Task: estimate the MACE-MPA-0 (machine-learned potential) result for CoCu₃Al₄ (P4/mmm, No. 123).
Answer: lowest ω_opt(Γ) (< 0 if imaginary) 88.96 cm-1

Task: estimate the CHGNet 0.3.0+D3(BJ) (machine-learned potential) result for ZrS3 (P21/m).
Answer: volume 20 Å3/atom

Task: estimate the HSE06 hybrid DFT result for neutral Co on the Pd site in delafossite PdCoO₂ (R-3m, No. 166) (28-atom cell).
Answer: density of states within about 0.4 eV of the Fermi energy 0.096 states/eV per atom, electron spin polarization in an energy window around EF 10.45 %, total spin magnetic moment of the cell 3.017 μ_B and largest on-site spin moment 2.518 μ_B

Task: estimate the r2SCAN meta-GGA result for substitutional P on the Se site (site 2 of 3) in a sheet of NiTa₂Se₆ (1 in 18).
Answer: density of states within about 0.4 eV of the Fermi energy 0.227 states/eV per atom

Q: What does HSEsol give for Ga₄As₂PBi (P-42m, No. 111)?
A: The computed energy band gap is 0.4 eV.

Q: What does HISS give for an isolated sheet of HfTiSnS₆ (Cm, No. 8) (3 layers)?
A: The computed lowest direct band-gap energy E_dir is 2.111 eV and the directionally averaged hole effective mass (harmonic mean) is 0.402 m_e.

Task: estimate the r2SCAN meta-GGA result for Ba₂SeH₂ (P-3m1, No. 164).
Answer: ΔEf -1.3 eV per atom

Q: What does r2SCAN meta-GGA give for a neutral Sn vacancy (next to 3 Au and 3 Cu) in CoAu₂CuSn₄ (P3m1, No. 156) (32-atom cell)?
A: The mean outward displacement of first-shell atoms from the defect site is 0.001 Å and the largest displacement of a host atom is 0.070 Å.